DFT results

## SiH2N(C(CH3)(NCH3))(CH3) adsorbate on the Co(0001) slab
rev-vdW-DF2 results
net QTAIM charge on the adsorbate: -0.08 e
adsorbate-induced work function change, one adsorbate per 0.85 nm²: -1.77 eV
maximum harmonic vibrational wavenumber of the adsorbate: 3082 cm^-1

## binding of Cl⁻ to [AuCl3(H2O)] in water to give [AuCl4]⁻ and H2O
LC-ωPBE-D3(BJ)/SMD//B3LYP-D4 with no outer waters results
remark: the same calculation in ωB97M-V/SMD missed its lab check; the method's mean absolute error on like measurements is 8.8 log units
common logarithm of the equilibrium binding constant at 25 °C: 16.6

## cubic yttrium sesquioxide, Y vacancy, charge +2, spin 3/2, on the Y site with 6 O at a mean 2.28 Å, about C2 symmetry, nucleus: Y with 6 O at 2.23 to 2.32 Å, 2.28 Å from the atom with the most spin, mean of 2 alike
r2SCAN on HSE06 geometries results
remark: the state is in doubt; the ground state is unsure
local spin population from Voronoi analysis: -0.005 electrons

## CCCC adsorbed on the Ru (0001) facet
rev-vdW-DF2 results
d(C_ads–Ru_surf), shortest: 2.04 angstrom
longest intra-adsorbate C-C bond length: 1.37 angstrom

## non-crystalline InGaZnO4 formed by cooling at 3 kelvin per picosecond, H atom (neighbours In at 1.75 Å (which has 5 O); nearest O at 2.41 and 2.73 Å) at an O vacancy holding one H (charge -1; as H on metal; the missing O was bonded to 2 In and 1 Ga; nearest metals Ga at 1.5 Å, In at 1.8 Å, In at 2.3 Å, Zn at 3.1 Å and Zn at 3.2 Å)
r²SCAN results
remark: such values missed their lab check, which had only other elements; a learned potential made the glass; it may ionize in a larger cell; metals trap two of the electrons, and in HSE06 such forms are almost never as stable as charge +1
C_Q(²H): 0.058 MHz
EFG asymmetry parameter η: 0.06

## alpha-SnO [P4/nmm], Mn on Sn's site
r2SCAN+rVV10 results
manganese Bader net charge at a total defect charge of 0: 1.38 e

## an O vacancy near the interface of HfO2 on Si(001), 5.3 Å into the amorphous HfO2 from interface 1, the upper (001) face of Si against HfO2, at a site bonded to 3 Hf
TASK results
remark: one site in one model; one charge is only metastable; the defect moves or rebonds away from this site; not converged with the cell's size; a lower structure may be missing; the same calculation in HSE06 missed its lab check
+2/+1 trap level above the silicon valence band edge: 2.26 eV

## MoO2Cl2/Mo3Si(110) (Si-terminated)
detailed balance with unit sticking on optB88-vdW//rev-vdW-DF2 results
remark: the same calculation in rev-vdW-DF2 missed its lab check on binding energies
common logarithm of the desorption rate coefficient k_des in s⁻¹ at 200 °C: -12.2
common logarithm of the desorption rate coefficient k_des in s⁻¹ at 300 °C: -6.9
common logarithm of the desorption rate coefficient k_des in s⁻¹ at 400 °C: -3.2